Computed values

chromium aluminum germanide Cr<sub>4</sub>Al<sub>13</sub>Ge<sub>4</sub> [F-43m] | r²SCAN | number of 4p electrons per germanium atom in filled states: 2.9 | centroid of the occupied Ge 4p PDOS (E<sub>F</sub> = 0): -4.28 eV
Sr2FeWO6 [P21/c] | r2SCAN+U | number of 3d electrons per iron atom in filled states: 6.1 | VBM-referenced center of mass of the occupied Fe 3d partial DOS: -3.60 eV | number of 5d electrons per tungsten atom in filled states: 3.0 | VBM-referenced center of mass of the occupied W 5d partial DOS: -6.04 eV | number of 2p electrons per oxygen atom in filled states: 5.1 | VBM-referenced center of mass of the occupied O 2p partial DOS: -4.08 eV
SnSb<sub>4</sub>Te<sub>7</sub> [P-3m1] | r2SCAN+rVV10 shifted to the HSE06 gap | long-wavelength index of refraction: 6.43 | high-frequency relative permittivity: 41.3 | optical constant n at 589 nm: 4.60 | double refraction at long wavelengths: 0.529 | Δn(589 nm): 1.097 | threshold energy for direct absorption of 1 per micrometer: 0.56 eV
C5H6AgN3O2 [Fdd2] | r2SCAN+rVV10 shifted to the HSE06 gap | threshold energy for direct absorption of 1 per micrometer: 3.05 eV | calculated absorption onset relative to the band gap: 0.01 eV | threshold energy for direct absorption of 10 per micrometer: 4.16 eV | α<sub>direct</sub> at λ = 589 nm: 0.00 per μm | ideal solar conversion efficiency of a 0.5 micron thick PV cell without phonon-assisted absorption: 3.2 %
TlAg(BF<sub>4</sub>)<sub>2</sub> [R-3] | r2SCAN with spin–orbit coupling | energy separation of the spin-split valence bands: 0.00 meV | valence-band linear Rashba/Dresselhaus spin-splitting coefficient: 0.00 eV Å | conduction-band spin splitting: 0.00 meV | conduction-band spin-splitting coefficient α: 0.00 eV Å
intermetallic ScMgAl [P6<sub>3</sub>/mmc] | r²SCAN | unscreened free-electron (Drude) plasma energy: 3.86 eV | minimum unscreened plasma energy over polarizations: 3.69 eV | lowest plasmon energy: 13.56 eV | negative of the ratio of the real to the imaginary part of the permittivity at 633 nm: 0.14 | solar absorptance of an opaque sample: 44 % | visible transmittance T<sub>vis</sub> at a film thickness of 10 nm: 32 %
mercury ruthenium oxide HgRu<sub>2</sub>O<sub>6</sub> [P-31m] | r²SCAN | enthalpy of formation: -0.9 eV per atom
HgNi2Br6 [P-31m] | HSE | largest sphere-integrated Ni moment magnitude: 1.65 μB